Simulation summary

Ca₆N₃Se in P2₁/m
functional: r2SCAN shifted to the HSE06 gap
computed offset of the absorption onset above the band gap: 0.24 eV
direct absorption edge (α = 10 μm⁻¹): 1.47 eV
coefficient of direct absorption for 589 nm light: 5.6 per μm
limiting efficiency of a 0.5-micrometre-thick solar cell based on the direct absorption spectrum: 26.1 %

monoclinic Ni₃Sn₄ (100) deposited on orthorhombic ZnGeN₂ (120)
functional: r2SCAN+rVV10
interfacial dipole shift: -0.39 eV

Fe₃Pt intermetallic in I4/mmm
functional: r2SCAN+SOC
magnetocrystalline anisotropy constant: -1.05 MJ/m³
magnetocrystalline anisotropy energy: -0.11 meV per magnetic atom

AgSc(SO4)2 in C2/m, electrons
functional: HSE06+SOC
absolute Seebeck coefficient S(T = 900 K) at doping level N = 1e+18 cm⁻³: -790 uV/K
absolute Seebeck coefficient S(T = 900 K) at doping level N = 1e+19 cm⁻³: -592 uV/K
absolute Seebeck coefficient S(T = 900 K) at doping level N = 1e+20 cm⁻³: -394 uV/K
absolute Seebeck coefficient S(T = 900 K) at doping level N = 1e+21 cm⁻³: -199 uV/K